Calculated properties

Within r2SCAN meta-GGA, Na2SrOsO6 [P21/c] is found to have an Os 5d PDOS per atom integrated over occupied states of 4.6, an occupied Os 5d band center relative to the valence band maximum of -5.43 eV, an O 2p PDOS per atom integrated over occupied states of 4.9 and an occupied O 2p band center relative to the valence band maximum of -1.92 eV.